Within rVV10, MnTa2S6 in C2/m is found to have a mean spacing of the layers of 5.990 Å.